1. gas-phase dissociative ionization e⁻ + Mo(PhEt)(CO) → Mo(PhEt)⁺ + CO + 2 e⁻, PhEt: ethylbenzene: ωB97M-V//ωB97X-D3(BJ) (remark: not checked against measurements) thermochemical reaction threshold ΔE(0 K) 7.61 eV
2. gas-phase dissociative ionization e⁻ + Pd(acac)2 → Pd(acac)⁺ + acac + 2 e⁻, acac: acetylacetonato: r2SCAN-D4//ωB97X-D3(BJ) (remark: not checked against measurements) thermochemical reaction threshold ΔE(0 K) 11.03 eV